1. In2Ga2N3As (space group R3m, rhombohedral): r2SCAN meta-GGA density ρ 6.276 g/cm^3, mean NN distance 2.064 Å, cell parameter a 3.556 Å, c-axis lattice parameter 35.22 Å, average distance from the N site to its 4 nearest neighbors 2.120 Å
2. TaWCSi (space group R3m, rhombohedral): HSE06 hybrid DFT theoretical energy gap 0.0 eV